DFT results

LDA run on NbFeSe₄ in Cm, 2D form, 1-layer-thick film finished: work function = 4.97 eV
r2SCAN run on (100)-oriented Pd₂SrP₂ surface in I4/mmm, 6.3 Å thick film finished: work function = 3.71 eV